a-In–Ga–Zn–O with cation ratio In:Ga:Zn = 2:1:3, Zn atom (neighbours O at 2.01, 2.01, 2.04, 2.11 and 2.16 Å; nearest metal Zn at 2.92 Å; 2.62 Å from the defect) at interstitial H (charge +1; as a hydroxyl; nearest metals Zn at 2.3 Å, Zn at 2.5 Å, Zn at 2.5 Å, Zn at 2.6 Å and Ga at 2.8 Å) / HSE06 ΔSCF on r2SCAN geometries (remark: not checked against measurements; a learned potential made the glass; without the cell's charged background, about 0.2 eV higher per unit of positive charge) / Zn 2p core-level binding energy shift relative to the Zn average in the defect-free film -0.04 eV
amorphous InGaZnO₄ with an amorphous SiO₂ overlayer, Zn atom (bonded to 3 O at 1.90 to 2.07 Å and 1 N at 2.00 Å; bonded to the added N; 1.1 Å into the amorphous InGaZnO4 from the interface) at an O vacancy with added N (charge -1; at the interface) in a stack / PBEsol ΔSCF on HSE06 geometries (remark: atoms' shifts narrowly missed their lab check; one small model of the interface; includes a wider rearrangement of the stack) / Zn 2p core-electron binding energy shift (ΔCEBE), zeroed at the interior average of the amorphous InGaZnO₄ film without the defect -0.38 eV / initial-state Zn 2p CLS vs. the mean line of the defect-free a-InGaZnO₄ interior -0.20 eV / screening contribution to the Zn 2p binding-energy shift with respect to the average inside the a-InGaZnO₄ without the defect -0.18 eV
a-In–Ga–Zn–O with cation ratio In:Ga:Zn = 2:3:1, Zn atom (neighbours O at 1.85, 1.96 and 2.04 Å; H at 1.65 Å; nearest metal Zn at 2.68 Å; 1.65 Å from the defect) at an O vacancy holding one H (charge +1; as H on metal; the missing O was bonded to 1 In, 1 Ga and 2 Zn; nearest metals Zn at 1.9 Å, Zn at 2.0 Å, Ga at 2.1 Å, In at 2.4 Å and In at 3.3 Å) / r2SCAN ΔSCF (remark: not checked against measurements; a learned potential made the glass; without the cell's charged background, about 0.2 eV higher per unit of positive charge) / Zn 2p core-level binding energy shift relative to the Zn average in the defect-free film 0.22 eV
a-In–Ga–Zn–O with cation ratio In:Ga:Zn = 4:1:1, metal with a share of the trapped electrons at interstitial H (charge -1; with two electrons trapped on metals) / LAK ΔSCF on r2SCAN geometries (remark: not checked against measurements; a learned potential made the glass; without the cell's charged background, about 0.2 eV higher per unit of positive charge; most sites may ionize in a larger cell; some sites include a lasting rearrangement of the glass; most sites are probably less stable than at charge +1) / Zn 2p binding energy minus its mean value in the defect-free film (averaged over 4 Zn sites) -0.30 eV / Zn 2p CLS (min. of 4 Zn sites, site BE minus average Zn BE in the defect-free film) -0.51 eV / shift in Zn 2p core-electron binding energy (ΔCEBE) from the Zn average of the film without defects, maximum of 4 zinc sites -0.07 eV